Computed values

Crystal, Space group, Method, Volume [Å³/atom]
MoNi3As3, Pmmn, r2SCAN+rVV10, 14
Ti4BeB2, P2_1/c, r2SCAN meta-GGA, 12